Computed values

Crystal & Symmetry & Case & Theory & Result \\
\hline
Ag₃SeF₂ & Immm & - & DFT-PBEsol & bulk elastic modulus 68 GPa \\
Na₂TcI₆ & R3̄ & atomically thin sheet, 3-layer & DFT-HSE06 & workfunction 6.18 eV \\